Computed values

Calculations on a (001) slab of V4Al5 in I4/mmm (3.5 Å film) with LDA (remark: doubtful: it includes the strain energy of another functional's geometry) yield a surface energy per unit area of 2.1 J/m^2. With r2SCAN, we obtain for the (010) surface of Y2CrMoCSi2 in Cm (9.3 Å film) a surface energy per unit area of 2.2 J/m^2. Calculations on a (100) slab of SrIrGe3 in I4mm (8.9 Å film) with PBEsol yield a surface energy per unit area of 1.0 J/m^2. Calculations on the (001) surface of KZrF5 in Immm (9.1 Å film) with r2SCAN+D3(BJ)-ATM yield a surface energy per unit area of 0.2 J/m^2. Calculations on a (110) slab of NiBiO4 in I41md (7.1 Å film) with PBEsol (remark: doubtful) yield a surface energy per unit area of 0.7 J/m^2. Calculations on the (110) surface of TiVRuSn in F-43m (11.1 Å film) with LDA (remark: doubtful: it includes the strain energy of another functional's geometry) yield a surface energy per unit area of 2.1 J/m^2. Calculations on a (001) slab of Zr2Sn in Pnma (13.7 Å film) with PBEsol yield a surface energy per unit area of 1.9 J/m^2. Calculations on the (001) surface of V6Mo2Mn in C2/m (6.3 Å film) with r2SCAN yield a surface energy per unit area of 3.3 J/m^2.